Calculated properties

monoclinic InGaZnO4 (IGZO) (space group P2/m), Zn_Ga-Li_Zn complex, Ga and Zn ordered in rows, charge +1, spin 3/2, about C1 symmetry, nucleus: In with 6 O at 2.15 to 2.24 Å, 4.45 Å from the atom with the most spin; r²SCAN on HSE06 geometries; ¹¹⁵In nuclear quadrupole coupling constant: 177 MHz; spin density integrated over the atom's Voronoi cell: -0.001 electrons
bixbyite In2O3 (space group Ia-3), Zr on In's site next to interstitial O, charge 0, spin 1/2, on the In site with 6 O at a mean 2.19 Å, about C1 symmetry, nucleus: In with 6 O at 2.13 to 2.27 Å, 3.11 Å from the atom with the most spin; PBEsol on HSE06 geometries (remark: this charge is never the stable one); ¹¹⁵In nuclear quadrupole coupling constant: 162 MHz; spin density integrated over the atom's Voronoi cell: -0.002 electrons
wurtzite GaN (space group P63mc), In on Ga's site next to a vacancy of Ga, charge -1, spin 1, about Cs symmetry, nucleus: In with 4 N at 2.04 to 2.19 Å, part of the defect, 4.57 Å from the atom with the most spin; PBEsol on HSE06 geometries; ¹¹⁵In nuclear quadrupole coupling constant: -211 MHz; spin density integrated over the atom's Voronoi cell: 0.004 electrons